DFT results

When a neutral Te vacancy defect (next to 4 Zn) in ordered Cd0.5Zn0.5S0.625Te0.375 (P3m1, #156) (48-atom cell, μi = μi(pure element)) is calculated with r²SCAN, the formation energy is 3.47 eV.
When Bi substituting for Cu in delafossite YCuO2 (R-3m) (1 in 13) is calculated with GGA-PBEsol, the net spin magnetization integrated over the cell is 2 μB.